At the GAM level, Cu₄GeSb₃ (No. 221) shows a theoretical VBM–CBM gap of 0.00 eV.
At the r²SCAN level, SnO₂ (stannic oxide) (No. 14) (remark: doubtful) shows an orientationally averaged electronic relative permittivity εr,∞ of 4.210 and an orientationally averaged refractive index in the long-wavelength limit of 2.052. Experiment gives SnO2 (rutile, P42/mnm) an electronic permittivity of 3.9 and a refractive index of 2 (approximate).
According to HSE, LaAuCdAs₂ (No. 156) (remark: without LO-TO splitting) has a highest-frequency Γ mode without LO–TO splitting of 174 cm⁻¹.
At the AM05 level, VF₃ (vanadium(III) fluoride) (No. 221) (spins parallel) shows a net magnetization of 0.50 μB/atom.
At the GGA-PBEsol level, BaZnCd6 (P4/mmm) (-1% biaxial strain in the (110) plane) shows a DOS within ~0.2 eV of EF of 0.473 states/eV per atom, a total energy per atom referenced to zero strain of 0.797 meV atom⁻¹ and an average of the two in-plane principal stresses (tension taken as positive) of -0.602 GPa.
At the GGA-PBEsol level, PdCr₂Te₄ (No. 12) (remark: not the ground state) shows a net magnetization of 0.79 μB/atom.
According to PET-OMat-S (machine-learned potential), YCu₂Al₃ (No. 191) has a bulk modulus K of 94 GPa.
According to r²SCAN, C₁₄H₁₄N₄O₄ (No. 2) has a theoretical VBM–CBM gap of 1.93 eV.
At the MACE-MPA-0+D3(BJ) (machine-learned potential) level, RbKCdO₂ (No. 107) (-1.5% biaxial strain in the (001) plane) shows a total energy per atom referenced to zero strain of 1.534 meV atom⁻¹ and an average of the two in-plane principal stresses (tension taken as positive) of -0.719 GPa.
According to MVS, NaLi₅S₆ (No. 155) has a theoretical VBM–CBM gap of 0.70 eV.
At the r²SCAN level, Ba3Mn2S6 (I4/mmm) (spins alternating (110) planes) shows a net magnetization of 0.00 μB/atom.
According to HSE, BaLaTi₂O₆ (No. 123) (remark: doubtful: it includes the strain energy of another functional's geometry) has a formation enthalpy of -3.36 eV atom⁻¹.
At the mBJ level, KGaTe₂ (No. 66) shows a theoretical VBM–CBM gap of 1.74 eV.
According to HSE06+BSE, zinc-blende MgSe (F-43m) (+2.25% shear strain between [001] and [110]) has a n(589 nm) with excitonic effects of 2.460. When unstrained MgSe (rock salt, Fm-3m) is measured, the refractive index is 2.44 (at 589 nm).
At the PBEsol+DMFT level, Fe₇Ge (No. 139) shows a highest long-lived on-site d-electron moment in the paramagnetic (PM) phase of 1.817 Bohr magnetons, a largest instantaneous d-shell magnetic moment of 2.421 Bohr magnetons and a quasiparticle mass enhancement of 4.176.
According to r²SCAN, RuSi (ruthenium monosilicide) (No. 14) (on the lattice of FeSi) has a mean nearest-neighbor separation of 2.274 Å and an average distance from the Ru site to its 13 nearest neighbors of 2.537 Å.
According to r²SCAN+rVV10, C5FeO5 (C2/c) (+2% biaxial strain in the (001) plane) (remark: doubtful) has a reciprocal of the direction-averaged inverse hole effective mass of 6.454 mₑ.
According to BEEF-vdW, ordered AuAl₀.₅Ga₀.₅Se₂ (No. 23) (remark: doubtful: it relaxed to a cell whose proportions differ from the given one's by over 8%) has an electron effective mass of 0.45 mₑ.
At the DD-r²SCANH level, CHN₅O₃ (No. 9) (-2.4% uniaxial strain along [001], other dimensions held) shows a theoretical VBM–CBM gap of 6.96 eV.
According to PET-MAD-S 1.6 (machine-learned potential), NaCaLaBr₆ (No. 143) has a bulk modulus K of 36 GPa.
According to r²SCAN, TlTe₂ (No. 12) has a DOS within ~0.2 eV of EF of 0.161 states/eV per atom.
At the SOGGA11 level, Hf₃GeN₂ (No. 194) shows a V/N of 14.1 A^3/atom.
According to MACE-MPA-0 (machine-learned potential), cubic Laves phase CaNi₂ has a V/N of 15.5 A^3/atom.
At the HSE level, AcCd₂BiO₆ (No. 146) shows a formation enthalpy of -1.62 eV atom⁻¹.